Simulation summary

We ran r2SCAN on the (100) surface of CrSnO<sub>4</sub> (space group #65) (outermost layer O, subsurface CrSnO<sub>2</sub>) and found that its site-projected magnetic moment of the outermost Cr atoms is 1.88 Bohr magnetons. When the (111) surface of Ca<sub>5</sub>CoO<sub>6</sub> (space group #12) (outermost layer Ca<sub>2</sub>O<sub>2</sub>, subsurface CaCoO<sub>2</sub>) is calculated with r2SCAN+U, the site-projected magnetic moment of the outermost Co atoms is 2.50 Bohr magnetons. When the (110) surface of Ta2VO6 (space group P42/mnm) (ending in 2 O over O) is calculated with r2SCAN+U, the site-projected magnetic moment of the outermost V atoms is 2.09 Bohr magnetons. We ran r2SCAN on the (001) surface of U<sub>3</sub>Si<sub>2</sub>C<sub>2</sub> (space group #139) (outermost layer a half layer of U, subsurface Si, U and C) and found that its site-projected magnetic moment of the outermost U atoms is 2.22 Bohr magnetons.